[HSE] alpha-quartz SiO2 in P3221, no. 154, Ag_Si defect: Δr(Ag) from the lattice site, q = -1 = 0.21 angstrom